Simulation summary

Compound  Space group  Functional  Shear modulus [GPa]  Young's modulus of elasticity [GPa]
SrRbPSe2S2  Pnma  r2SCAN+rVV10  11.9  30.8
GaCo2Nb2Sb  P-4m2  r2SCAN  94  240